Simulation summary

## the gas-phase protolysis GeH4 + (CH3)2NNH2 → GeH3NHN(CH3)2 + H2
PW6B95-D3(BJ)//ωB97X-D3(BJ) results
reaction enthalpy at 298 K: 10.4 kJ/mol

## tetragonal (P42/nmc) HfO2 with La on 12.5% of the cation sites and compensating vacancies on 3.12% of the O sites, with the dopants filling adjacent cation planes in turn, normal to the polar phase's b axis, stress-free, Hf28La4O62 cell
HSE06 hybrid DFT results
remark: not checked against measurements; the tetragonal cell is distorted, and is tetragonal only on average
shortest edge of the pseudocubic cell: 5.142 Å
middle edge of the pseudocubic cell: 5.166 Å
longest edge of the pseudocubic cell: 5.178 Å